Calculated properties

| crystal | space group | system | functional | remark | result |
|---|---|---|---|---|---|
| ZnLiP (110) | F-43m | 14.2-Å-thick slab | GGA-PBE | - | valence band maximum below the vacuum level 4.12 eV |
| YRu2Si2 | I4/mmm | neutral Y vacancy, 25-atom cell | GGA-PBE | - | mean density of states in a window of roughly ±0.4 eV centred on EF 0.517 states/eV per atom |
| SnGe10Si | Pm | - | PBEsol+D3(BJ) | - | mean density of states in a window of roughly ±0.4 eV centred on EF 0.058 states/eV per atom |
| Y4Bi3Sb | Pm-3m | - | r²SCAN | - | arithmetic mean of the Voigt and Reuss shear moduli 37.39 GPa; Hill Young's modulus EH 92.79 GPa; ΔE_mix vs. Fm-3m YBi and Fm-3m YSb 2.960 meV/atom; Poisson's ratio from the Hill-averaged bulk and shear moduli 0.241; longitudinal wave velocity of the polycrystalline aggregate 3.857 km s⁻¹; S-wave velocity of the polycrystalline material 2.254 km s⁻¹ |
| ordered TaAs0.5P0.5 | Imm2 | - | GGA-PBEsol | - | mean density of states in a window of roughly ±0.4 eV centred on EF 0.203 states/eV per atom |
| Ta2W3N5 | P-6m2 | - | rev-vdW-DF2 | - | mean density of states in a window of roughly ±0.4 eV centred on EF 0.375 states/eV per atom |
| GeSi2N4 | Pm | - | HSE | - | theoretical largest Eg near the Fermi energy 5.035 eV; theoretical HOMO-LUMO gap 5.035 eV |
| BaMg2Zn2Si3 | P-4m2 | - | GGA-PBEsol | - | unit-cell parameter a 4.453 Å; length of lattice vector c 8.159 Å |
| antifluorite K2O (110) | Fm-3m | 11.2-Å-thick slab | HSE | - | valence band maximum below the vacuum level 3.24 eV |
| HfCaNP | R3m | - | LDA | - | theoretical band gap 0.00 eV |
| SiO2 | - | (001)-oriented slab, approximately 9 Å thick, with Se on the outermost O sites | rev-vdW-DF2 | - | theoretical band gap 2.27 eV |
| GaAl2InAs3Sb (010) | Cm | 6.2-Å-thick slab | PET-OMAD-S (machine-learned potential) | - | surface energy per unit area 0.63 J/m2 |
| Cd3F2Cl4 | I4/mmm | - | r²SCAN | - | average electronic part of the relative permittivity 2.656 |
| beta-TaNO (001) | P21/c | 10.1-Å-thick slab | LDA | - | conduction band minimum below the vacuum level 5.49 eV |
| BaSi6N8O | Cm | substitutional Ga on the Si site (next to 3 N and 1 O), 1 out of 12 | r²SCAN | - | total spin moment per cell 0.999 μ_B; maximum local spin moment 0.171 μ_B |
| PdPtFe2 (110) | Pmmm | 8.7-Å-thick slab | GGA-PBEsol | doubtful | spin polarization near the Fermi level -55.35 % |
| Nb2ScLaO8 | Cm | - | optB88-vdW | - | cell volume per atom 13.5 Å³/atom |
| WGeSi (100) | Cmcm | 9.3-Å-thick slab | GGA-PBEsol | doubtful: it includes the strain energy of another functional's geometry | surface energy per unit area 2.19 J/m2 |
| Hg | - | (101)-oriented slab, approximately 12 Å thick, with Cd on the outermost Hg sites | GGA-PBEsol | - | mean nearest-neighbor separation 3.067 Å; vertical height h between the lowest and highest atoms 9.807 Å; substituent–host NN distance in the slab 3.057 Å |
| 1T-TiSSe | - | nanosheet, 3-layer slab | LDA | - | energy of cleavage 0.37 J/m2 |
| Ta2PdN3Br3 | Cm | nanosheet, layer count 1 | r2SCAN+rVV10 | doubtful | conduction band minimum below the vacuum level 5.28 eV |
| Zn4Si3GeN8 | P1 | - | GGA-PBE | - | bulk elastic modulus 165 GPa |
| WNbSe4 | P-6m2 | neutral W vacancy, 24 atoms per supercell, pure elements as reference | optB88-vdW | doubtful: it includes the strain energy of another functional's geometry | formation energy E_f 4.33 eV |
| ordered Zr0.4Ti0.6N | R-3m | - | SCAN | - | mean density of states in a window of roughly ±0.4 eV centred on EF 0.371 states/eV per atom |
| Si5C3Ge2 | Cm | neutral C vacancy (site 3 of 3), 30 atoms per supercell, pure elements as reference | r²SCAN | doubtful | formation energy E_f -0.88 eV |
| AlInO3 (100) | C2/m | 18.9-Å-thick slab | PBE+D3(BJ) | - | conduction band minimum below the vacuum level 4.16 eV |
| ZrGeSi4N8 | Pm | - | PET-OMAD-S (machine-learned potential) | doubtful: the cell and its end members may not have kept one structure | ΔE_mix vs. Pm GeSi2N4 and Pm ZrSi2N4 30.46 meV/atom |
| Ge2Si | F222 | neutral Si-on-Ge antisite (next to 2 Ge and 2 Si), in-plane biaxial strain of -1%, (110) orientation (pseudocubic {100}), 30-atom simulation cell, Si-rich growth conditions | LDA | doubtful: it includes the strain energy of another functional's geometry | formation energy E_f 0.02 eV |
| rhombohedral GeSe | R3m | sheet, 1 layer | GGA-PBEsol | doubtful: it includes the strain energy of another functional's geometry | ΔEf -0.11 eV atom⁻¹ |
| SnSi2Ge3 | P3m1 | P substituting for Ge (next to 3 Si and 1 Sn), 8.33% P | GGA-PBE | doubtful: the average over energy may be far from the value at the Fermi level itself, and can even change the other way | mean density of states in a window of roughly ±0.4 eV centred on EF 0.173 states/eV per atom |
| Al2Zr3Hf3N2 | Amm2 | - | GGA-PBE | - | mean density of states in a window of roughly ±0.4 eV centred on EF 0.539 states/eV per atom |
| Ti2HfN3 | P-3m1 | substitutional C on the N site (next to 6 Ti), 1 out of 12 | GGA-PBEsol | - | mean density of states in a window of roughly ±0.4 eV centred on EF 0.345 states/eV per atom |